Q: What does r²SCAN give for Na₂ZrS₃ [C2/m]?
A: The net magnetic moment μ is 0.0 μB/atom.

Task: estimate the r²SCAN+rVV10 result for rock-salt NaBr [Fm-3m].
Answer: net magnetic moment μ 0.0 μB/atom

Q: What does r²SCAN+U give for LiMoO2 [R-3m]?
A: The net magnetic moment μ is 0.0 μB/atom.

Q: What does r²SCAN+rVV10 give for Heusler Pd₂TiAl [Fm-3m]?
A: The net magnetic moment μ is 0.0 μB/atom.

Q: What does r²SCAN give for LuBe13 [Fm-3c]?
A: The net magnetic moment μ is 0.0 μB/atom.

Task: estimate the r²SCAN+rVV10 result for PbIn₂S₄ [Fd-3m].
Answer: net magnetic moment μ 0.0 μB/atom

Task: estimate the r²SCAN result for K₂PbH₂S₃ [P1].
Answer: net magnetic moment μ 0.0 μB/atom

Task: estimate the rev-vdW-DF2 result for BeHfF₆ [P1].
Answer: net magnetic moment μ 0.0 μB/atom

Task: estimate the r²SCAN result for Ca₂HgBiAs [Cmc2₁].
Answer: net magnetic moment μ 0.0 μB/atom

Q: What does r²SCAN give for NaSrBrCl₂ [P6₃mc]?
A: The net magnetic moment μ is 0.0 μB/atom.

Q: What does r²SCAN give for nickel disulphide [P-3m1]?
A: The net magnetic moment μ is 0.0 μB/atom.

Q: What does r²SCAN+rVV10 give for K3Cu3Sb2 [I-43m]?
A: The net magnetic moment μ is 0.0 μB/atom.

Q: What does r²SCAN give for MnInAsSe [R3m]?
A: The net magnetic moment μ is 0.0 μB/atom.

Q: What does r²SCAN give for TiTaH3 [P4/nmm]?
A: The net magnetic moment μ is 0.0 μB/atom.

Task: estimate the HSE06 result for potassium aurate(III) [Cmcm].
Answer: net magnetic moment μ 0.0 μB/atom

Q: What does r²SCAN+rVV10 give for Ba2HgO2I2 [C2/m]?
A: The net magnetic moment μ is 0.0 μB/atom.

Q: What does GGA-PBEsol give for Na₃H(OH)₂ [Imm2]?
A: The net magnetic moment μ is 0.0 μB/atom.

Q: What does r²SCAN+D3 give for BaCdCl₄ [I4₁/a]?
A: The net magnetic moment μ is 0.0 μB/atom.

Task: estimate the r²SCAN result for YBiO₂Se [I4mm].
Answer: net magnetic moment μ 0.0 μB/atom

Task: estimate the GGA-PBEsol result for HfZr₂ [P6/mmm].
Answer: net magnetic moment μ 0.0 μB/atom

Q: What does r²SCAN give for KAg3O2 [Fd-3m]?
A: The net magnetic moment μ is 0.0 μB/atom.

Task: estimate the r²SCAN result for Mg6HgGa2 [P-62m].
Answer: net magnetic moment μ 0.0 μB/atom

Q: What does r²SCAN give for Ba2SrOI4 [P-1]?
A: The net magnetic moment μ is 0.0 μB/atom.

Task: estimate the r²SCAN result for MgCuAs [Pnma].
Answer: net magnetic moment μ 0.0 μB/atom